Computed values

amorphous SiO2 with 4.1 Si-CH3 per nm², etch step (*O)3Si(CH3) + HF(g) + H2O(g) → (*O)3SiF + CH4(g) + H2O(g) (HF replacing CH3, with H2O as the proton's relay), starting geometry around one Si atom: Si-O bonds of 1.62, 1.64 and 1.67 Å, Si-C bond of 1.85 Å, in a cell of 1.45 nm² by r²SCAN+rVV10 (remark: one patch of a glass that a learned potential made; one site of one small amorphous model) -> ΔE_ZPE for the barrier measured from the adsorbed state -0.08 eV, zero-point correction to the apparent activation barrier, measured from the separated reactants 0.10 eV, zero-point-energy correction to the reactant co-adsorption energy before reaction 0.18 eV
CH₂C/CoSi(100) with mixed Co/Si termination by rev-vdW-DF2 (remark: this method missed its lab check) -> formation energy with CH₄(g) and H₂(g) as reference states 2.39 eV
Al (Fm-3m), r2SCAN structure by PBEsol + Boltzmann transport with a constant mean free path (remark: the same calculation in r2SCAN missed its lab check) -> Hall carrier concentration n_H at 295 K (from the magnitude of the mean R_H) 15.2 ×10²² cm⁻³, Hall mobility at 295 K divided by the mean free path in nm 0.814 cm² V⁻¹ s⁻¹
unsupported (010) nanosheet comprising 6 cationic layers of antipolar Pbca-HfO₂, indexing cell 10.0 × 5.2 × 5.0 Å, biaxial strain: +1.5%, adsorbates: none by r²SCAN+rVV10 (remark: not checked against measurements) -> mean Bader charge of the cations in cation layer 1, counted inward from the surface and averaged over the two faces 2.57 e, mean Bader charge of the cations in cation layer 2, counted inward from the surface and averaged over the two faces 2.64 e, mean Bader charge of the cations in cation layer 3, counted inward from the surface and averaged over the two faces 2.66 e
Ce-substituted Pbca Hf₀.₅Zr₀.₅O₂ (antipolar orthorhombic), Ce/(all cations) = 6.25%, in-plane cell vectors of the polar phase's (001) plane scaled by -3% biaxial strain, own orientation of lowest energy, one special quasi-random Hf₁₅Zr₁₅Ce₂O₆₄ cell by PBEsol (remark: not checked against measurements) -> shortest lattice parameter of the pseudocubic cell 4.909 Å, intermediate pseudo-cubic cell parameter 5.103 Å, longest edge of the pseudocubic cell 5.299 Å
parallel bilayer of SnSe2 on HfSe2 in AbC CaB stacking, stacking written from the bottom layer up, anion sites capitalized, lattice mismatch fully accommodated by strain by optB86b-vdW (remark: not checked against measurements; sensitive to the choice of valence shells) -> total energy referenced to the AbC AbC stacking order 85.07 meV per unit cell, perpendicular distance between facing atomic planes of neighbouring layers 3.664 Å
amorphous 1:3:2 indium-gallium-zinc oxide, O atom (neighbours Ga at 1.87 Å (which has 4 O), Ga at 1.89 Å (4 O), Zn at 2.10 Å (4 O); 2.52 Å from the defect) at an O vacancy holding one H (charge -1; as H on metal; the missing O was bonded to 2 Ga and 1 Zn; nearest metals Zn at 1.2 Å, Ga at 1.8 Å, Ga at 2.2 Å, Zn at 3.1 Å and Zn at 3.6 Å) by LAK ΔSCF on r²SCAN geometries (remark: not checked against measurements; a learned potential made the glass; metals trap two of the electrons, and in HSE06 such forms are almost never as stable as charge +1; includes a lasting rearrangement of the glass; without the cell's charged background, about 0.2 eV higher per unit of positive charge) -> E_B(O 1s) − ⟨E_B(O 1s, defect-free film)⟩ 0.19 eV
C54 TiSi₂ (Fddd), manganese atom occupying a titanium lattice site next to the titanium vacancy (Mn_Ti–V_Ti), most stable configuration on the diffusion path by RPBE (remark: not checked against measurements) -> site-projected magnetic moment at the solute, μ_solute 0.0 μ_B, difference in total spin moment between the defective and perfect supercells, M(defect) − M(perfect) 0.0 μ_B
F₂ on clean anatase TiO₂(101), coverage 0.86 per nm², reacted: split into 2 × F (on Ti), 1 F-F bond opened by ωB97M-V//r²SCAN+rVV10 (remark: not checked against measurements; other products may be lower) -> E_ads for reactive adsorption from the gas phase (negative if exothermic) -3.40 eV
Cl₂ on hydroxylated monoclinic ZrO₂(1̄11) with 4.5 bridging OH per nm², intact molecule, surface coverage 0.75 nm^-2 by r²SCAN+rVV10 (remark: not checked against measurements; at best metastable, as a reacted form is lower in r2SCAN+rVV10; a bond of the surface opens) -> binding energy to the surface (negative if bound) -0.93 eV
Gd–Ce co-doped polar o-phase HfO₂ (Pca2_1) with Gd on 6.25% and Ce on 3.12% of cation sites, compensated by vacancies on 1.56% of O sites, fully relaxed, one Hf₂₉Gd₂CeO₆₃ SQS, uniform switching through the tetragonal P4_2/nmc structure by r²SCAN+rVV10 -> mean anion travel with respect to the cation sublattice 0.519 Å, effective anion charge averaged over the switching path -1.95 e
gas-phase dissociation Te(vinyl)⁺ → Te⁺ + C2H3 by ωB97M-V//ωB97X-D3(BJ) (remark: not checked against measurements) -> 0 K dissociation energy 3.38 eV
gaseous BFI, name: fluoroiodoboron by binary-encounter-Bethe (BEB) theory on Hartree-Fock orbitals with an ωB97M-V threshold (remark: not checked against measurements) -> total electron-impact ionization cross section at 70 eV 7.60 Å², total electron-impact ionization cross section at 100 eV 7.20 Å², total electron-impact ionization cross section at 200 eV 5.55 Å², total electron-impact ionization cross section at 500 eV 3.22 Å², total electron-impact ionization cross section at 1000 eV 1.95 Å²
cation-codoped polar orthorhombic HfO₂ containing In (6.25% of cation sites) and Ta (6.25% of cation sites), zero stress, single Hf₂₈In₂Ta₂O₆₄ SQS, lowest-energy unconstrained switching path found, 32 f.u. reversed by r2SCAN (remark: not checked against measurements) -> switching barrier E_b 62.3 meV per formula unit
shorted MIM capacitor with a wurtzite Al₀.₆₇Sc₀.₃₃N(0001) dielectric and Pt(110) electrodes, single-domain ordered alloy film of 8 cation planes, less abundant cation in zigzag chains, atomically sharp contacts to fcc platinum strained to the film, first plane at the interface P points away from by r²SCAN+rVV10 (remark: not checked against measurements; the electrode is strained by up to 6.5%) -> mean net Bader charge on the cations of cation layer 7 2.23 e, mean net Bader charge on the cations of cation layer 8 2.19 e
a-SiOC (9 at.% C, H-free, Si₄₂C₁₀O₆₄ supercell), one Ne atom, lowest-energy site in one cell, centered 3 Å from the nearest atom of the pristine glass, shortest contact Ne–O 3.01 Å by rev-vdW-DF2 on r²SCAN+rVV10 geometries (remark: not checked against measurements; the glass is a bond-switching model) -> gas insertion energy E_ins (w.r.t. the free gas, negative for binding) -0.11 eV